* La2WO6 (P21/c), N substituting for O (site 2 of 3), 1 in 24: HSE calculated maximum gap around the Fermi energy 2.843 eV, calculated E_LUMO − E_HOMO 2.843 eV, total spin magnetic moment of the cell 1 μB, largest single-site spin moment (m_max) 0.706 μB
* La2Ir2Ni (C2/m), Pt substituting for Ir, 1 in 12: BEEF-vdW (remark: doubtful: it includes the strain energy of another functional's geometry) substitution energy -0.69 eV
* FeIr3 (Pm-3m), Mn substituting for Fe, 1 in 8: r²SCAN DOS within ~0.4 eV of E_F 0.891 states/eV per atom, spin polarization ratio near the Fermi energy 29.35 %, total spin magnetic moment of the cell 28 μB, largest single-site spin moment (m_max) 3.428 μB
* LaRhP (P63/mmc): GGA-PBEsol incompressibility 126 GPa